Calculated properties

According to r2SCAN, Mg3TaPt12 (P4/mmm, no. 123) has a surface energy of the lowest termination of the easiest face of 1.64 J/m², a work function of the lowest termination of the easiest face of 4.85 eV and a share of Pt in the easiest face as seen from above of 74 %.